formula	symmetry	system	method	remark	result
Cs2AgAuCl6	Fm-3m	r2SCAN structure	PBEsol	without dispersion, so weakly bound layers or chains may lie too far apart	Fermi velocity averaged over the Fermi surface 6.13 ×10⁵ m/s
hydroxylated (0001) face of La2O3 in the hexagonal phase with an areal density of 10.0 OH per nm²	-	band of the O-H stretch of weakly hydrogen-bonded OH bonded to three La (one mode per cell), 1.2 nm² cell	rev-vdW-DF2	one of several forms of this termination	mean length of the bonds involved in the stretch 0.977 Å
Ir(111), with a quarter layer of O in fcc hollows (2×2)	-	Cl atom (bonded to Si, and to Ir of the surface; one of 2 alike) of intact adsorbed SiHCl3, coverage 0.98 per nm²	r²SCAN ΔSCF on r²SCAN+rVV10 geometries	its lab check passed, but had no case like this; partly dissociated, with a bond stretched by over 18%; at best metastable, as a reacted form is lower	Cl 2p3/2 binding energy (referenced to the Fermi level, calibrated to one measured line) 198.03 eV
monoclinic HfO2	P21/c	Ti on Hf's site next to a vacancy of O, charge 0, spin 1, on the O site with 3 Hf at a mean 2.08 Å, about C1 symmetry, nucleus: Hf with 6 O at 2.03 to 2.16 Å, 4.08 Å from the atom with the most spin	HSE06	-	spin density integrated over the atom's Voronoi cell 0.146 electrons; s-orbital spin population in the atom's PAW sphere 0.002 electrons; l = 1 component of the spin population in the atom's PAW sphere 0.004 electrons; d-orbital spin population in the atom's PAW sphere 0.048 electrons
GeSi3	P-4m2	interstitial Cu atom (Cu_i), an ordered alloy, with the pure elements as reservoirs	rev-vdW-DF2 with HSE06 band edges	a lower state may be missing; not checked against measurements	formation energy with the Fermi level at midgap 1.49 eV; stable charge state q at midgap EF 1 e
TaN	P-6m2	H migration by the interstitial mechanism, no tunneling, in the fastest direction, along [001]	PBEsol + harmonic transition-state theory on rescaled r²SCAN geometries and vibrations	not checked against measurements	common logarithm of the diffusion constant in m² s⁻¹ at 100 °C -24.9; common logarithm of the diffusion constant in m² s⁻¹ at 400 °C -16.1; common logarithm of the diffusion constant in m² s⁻¹ at 800 °C -12.0; diffusion Ea (local Arrhenius slope, 400 °C) 1.46 eV; log₁₀[D₀/(m² s⁻¹)] at 400 °C -5.2
diamond-cubic Ge	Fd-3m	P on Ge's site next to interstitial F, at the measured lattice, charge 0	r2SCAN	-	Ge Bader charge averaged over 3 atoms located 6.2 Å from the center of the defect -0.03 e
diffusion of subsurface C toward the Al/Co-terminated CoAl(110) surface	-	1.5 C atoms/nm², from its most stable site up to 2.15 Å deep to that on the surface	rev-vdW-DF2	not checked against measurements	overall activation barrier Ea (not ZPE-corrected) 0.63 eV; ΔE_ZPE (transition state minus initial state) -0.03 eV; rate prefactor ν at 300 °C 8.4e+12 s⁻¹